First-principles data

formula; space group; method; result
La₂PdPt₃Ge₄; P4̄m2; r2SCAN; "bare Drude plasma energy 4.30 eV; lowest of the three principal unscreened plasma energies 2.12 eV; lowest plasmon frequency 13.11 eV; negative of the ratio of the real to the imaginary part of the permittivity at 633 nm 0.25; solar absorptivity of the opaque material 43 %; T_vis of a 10 nm film 38 %"
MgPdGa₅; P4/mmm; r2SCAN; "bare Drude plasma energy 7.08 eV; lowest plasmon frequency 13.86 eV; negative of the ratio of the real to the imaginary part of the permittivity at 633 nm 0.96; solar absorptivity of the opaque material 22 %; T_vis of a 10 nm film 16 %; energy width ΔE of the hyperbolic window 0.00 eV"
Y₃RhAl₃Sn₂; P6̄2m; r2SCAN; "bare Drude plasma energy 2.96 eV; lowest of the three principal unscreened plasma energies 2.89 eV; lowest plasmon frequency 14.36 eV; solar absorptivity of the opaque material 51 %; T_vis of a 10 nm film 22 %; energy width ΔE of the hyperbolic window 0.00 eV"
La8CuSn2; C2/m; r2SCAN; "bare Drude plasma energy 1.88 eV; lowest of the three principal unscreened plasma energies 1.53 eV; lowest plasmon frequency 11.52 eV; negative of the ratio of the real to the imaginary part of the permittivity at 633 nm 0.23; solar absorptivity of the opaque material 39 %; T_vis of a 10 nm film 24 %"
LaIrPdSn₂; P4/nmm; r2SCAN; "bare Drude plasma energy 4.22 eV; lowest of the three principal unscreened plasma energies 3.81 eV; lowest plasmon frequency 12.63 eV; negative of the ratio of the real to the imaginary part of the permittivity at 633 nm 0.07; solar absorptivity of the opaque material 46 %; T_vis of a 10 nm film 30 %"
Mg₂Co₃P; R3̄m; r2SCAN; "bare Drude plasma energy 3.39 eV; lowest of the three principal unscreened plasma energies 2.54 eV; lowest plasmon frequency 18.80 eV; negative of the ratio of the real to the imaginary part of the permittivity at 633 nm 0.37; solar absorptivity of the opaque material 40 %; T_vis of a 10 nm film 24 %"
CaRuIr₂Ga₄; R3̄m; r2SCAN; "bare Drude plasma energy 3.85 eV; lowest of the three principal unscreened plasma energies 1.43 eV; lowest plasmon frequency 18.09 eV; solar absorptivity of the opaque material 47 %; T_vis of a 10 nm film 24 %; energy width ΔE of the hyperbolic window 0.27 eV"
Pd₃Au₃Al₂; P6̄2m; r2SCAN; "bare Drude plasma energy 6.23 eV; lowest of the three principal unscreened plasma energies 5.86 eV; negative of the ratio of the real to the imaginary part of the permittivity at 633 nm 0.73; solar absorptivity of the opaque material 34 %; T_vis of a 10 nm film 42 %; energy width ΔE of the hyperbolic window 0.00 eV"
ordered Hf₀.₅Ti₀.₅Ru; Fm3̄m; r2SCAN; "bare Drude plasma energy 3.30 eV; lowest plasmon frequency 10.45 eV; solar absorptivity of the opaque material 45 %; T_vis of a 10 nm film 15 %; ⟨ε_2^inter⟩ (800–2500 nm) 24"
Y₃Zn₂Al; P3̄m1; r2SCAN; "bare Drude plasma energy 3.17 eV; lowest of the three principal unscreened plasma energies 3.10 eV; lowest plasmon frequency 12.94 eV; solar absorptivity of the opaque material 47 %; T_vis of a 10 nm film 21 %; energy width ΔE of the hyperbolic window 0.00 eV"
Mg₃PdAu₂; P4/mmm; r2SCAN; "bare Drude plasma energy 7.89 eV; lowest of the three principal unscreened plasma energies 7.41 eV; negative of the ratio of the real to the imaginary part of the permittivity at 633 nm 1.5; solar absorptivity of the opaque material 17 %; T_vis of a 10 nm film 28 %; energy width ΔE of the hyperbolic window 0.00 eV"
Y₃Au₄Al₇; C2/m; r2SCAN; "bare Drude plasma energy 3.68 eV; lowest of the three principal unscreened plasma energies 2.67 eV; lowest plasmon frequency 14.89 eV; negative of the ratio of the real to the imaginary part of the permittivity at 633 nm 0.22; solar absorptivity of the opaque material 39 %; T_vis of a 10 nm film 24 %"
Ta14NbRu; Cmmm; r2SCAN; "bare Drude plasma energy 5.70 eV; lowest of the three principal unscreened plasma energies 4.40 eV; lowest plasmon frequency 22.18 eV; negative of the ratio of the real to the imaginary part of the permittivity at 633 nm 0.19; solar absorptivity of the opaque material 34 %; T_vis of a 10 nm film 26 %"
Ru₂PdGa₄; I4/mmm; r2SCAN; "bare Drude plasma energy 4.85 eV; lowest of the three principal unscreened plasma energies 4.49 eV; lowest plasmon frequency 18.47 eV; negative of the ratio of the real to the imaginary part of the permittivity at 633 nm 0.16; solar absorptivity of the opaque material 44 %; T_vis of a 10 nm film 40 %"
Ti2Ta2VB6; Cmmm; r2SCAN; "bare Drude plasma energy 3.50 eV; lowest of the three principal unscreened plasma energies 2.57 eV; lowest plasmon frequency 22.76 eV; solar absorptivity of the opaque material 45 %; T_vis of a 10 nm film 27 %; energy width ΔE of the hyperbolic window 0.00 eV"
SrEuMnO4; I4mm; r2SCAN+U; "bare Drude plasma energy 2.54 eV; lowest of the three principal unscreened plasma energies 0.25 eV; lowest plasmon frequency 12.06 eV; interband transition threshold 0.73 eV; solar absorptivity of the opaque material 76 %; T_vis of a 10 nm film 87 %"